Simulation summary

monoclinic Ga4NP2As (#8) was studied in HSE06, where its theoretical band gap equals 0.46 eV.